First-principles data

[r²SCAN] low-density a-InGaZnO4 (ρ = 5.53 g/cm³), In atom (bonded to 5 O; to 6 O without the defect; 2.46 Å from the defect) at interstitial H (charge -1; as H on metal; nearest metals Ga at 1.6 Å, In at 2.5 Å, In at 2.5 Å, Zn at 2.6 Å and Ga at 2.6 Å) (remark: such values missed their lab check, which had only other elements; a learned potential made the glass; usually not the lowest form at this charge): ¹¹⁵In NMR quadrupolar coupling parameter C_Q = -232 MHz, electric-field-gradient (EFG) asymmetry η = 0.67